{"compound": "substrate-free HfO2 film with a thickness of 4 cation layers, cut parallel to the (101) plane of the polar Pca21 crystal", "system": "polar axis c, with 3 H2O taken up on each face and 1 × (H⁺ taken off on the positive face and H⁺ added on the negative face) per 36 Å² cell", "method": "one-shot HSE06 on r²SCAN+rVV10 orbitals and geometries", "remark": "not checked against measurements; sensitive to the arrangement of H; the k-mesh can miss a band edge", "electron affinity χ of the positively poled surface, referenced to the bulk conduction band minimum [eV]": 1.40, "electron affinity from the bulk CBM at the negative polar surface [eV]": 0.25}
{"compound": "a free-standing (001) film of 4 cation layers cut from polar orthorhombic (Pca21) ZrO2", "system": "polar axis c, with 1 × (OH⁻ added on the positive face and H⁺ added on the negative face) per 27 Å² cell", "method": "one-shot HSE06 on r²SCAN+rVV10 orbitals and geometries", "remark": "not checked against measurements; sensitive to the arrangement of H; the k-mesh can miss a band edge", "electron affinity χ of the positively poled surface, referenced to the bulk conduction band minimum [eV]": 2.03, "electron affinity from the bulk CBM at the negative polar surface [eV]": 2.08}
{"compound": "substrate-free Hf0.5Zr0.5O2 film with a thickness of 3 cation layers, cut parallel to the (111) plane of the polar Pca21 crystal", "system": "polar axis c, Hf and Zr in alternate planes, bare", "method": "HSE06 on r²SCAN+rVV10 geometries", "remark": "not checked against measurements; the k-mesh can miss a band edge", "electron affinity χ of the positively poled surface, referenced to the bulk conduction band minimum [eV]": 1.93, "electron affinity from the bulk CBM at the negative polar surface [eV]": 2.87}
{"compound": "a free-standing (001) film of 7 cation layers cut from α-PbO2-type (Pbcn) SnO2", "system": "indexed on a 4.7 × 5.7 × 5.2 Å cell, bare", "method": "one-shot HSE06 on r²SCAN+rVV10 orbitals and geometries", "remark": "not checked against measurements; a one-shot gap may be too wide; the k-mesh can miss a band edge", "depth of the conduction band minimum below the vacuum level, averaged over both faces [eV]": 6.21, "computed E_g (counting any surface states) [eV]": 2.22}
{"compound": "a free-standing (100) film of 6 cation layers cut from β (C2/m) Ga2O3", "system": "indexed on a 12.2 × 3.0 × 5.8 Å cell, 2×1 cell, with 1 × (O added as a peroxide) on each face per 35 Å² cell", "method": "one-shot HSE06 on r²SCAN+rVV10 orbitals and geometries", "remark": "not checked against measurements; the k-mesh can miss a band edge", "average bulk-based EA of the two surfaces [eV]": 4.68}
{"compound": "isolated ZnO(0001) slab of 4 cation planes built from the P6_3mc wurtzite phase", "system": "2×2 cell, with 1 × (O²⁻ added on the positive face and O²⁻ taken off on the negative face) per 36 Å² cell", "method": "r²SCAN+rVV10", "remark": "not checked against measurements; the k-mesh can miss a band edge", "electron affinity χ of the positively poled surface, referenced to the bulk conduction band minimum [eV]": 5.55, "electron affinity from the bulk CBM at the negative polar surface [eV]": 5.59}
{"compound": "free-standing α-Al2O3 in the corundum structure (R-3c, (0001) slab, thickness = 8 cation layers)", "system": "indexed on a 4.8 × 4.8 × 13.0 Å cell, with 1 × (O added as a peroxide) on each face per 20 Å² cell", "method": "one-shot HSE06 on r²SCAN+rVV10 orbitals and geometries", "remark": "not checked against measurements; the k-mesh can miss a band edge", "average bulk-based EA of the two surfaces [eV]": 0.26}
{"compound": "a free-standing (110) film of 5 cation layers cut from α-PbO2-type (Pbcn) TiO2", "system": "indexed on a 4.5 × 5.5 × 4.9 Å cell, bare", "method": "one-shot HSE06 on r²SCAN+rVV10 orbitals and geometries", "remark": "not checked against measurements; one-shot gaps come out too wide in this compound; the k-mesh can miss a band edge", "depth of the conduction band minimum below the vacuum level, averaged over both faces [eV]": 3.62, "computed E_g (counting any surface states) [eV]": 4.58}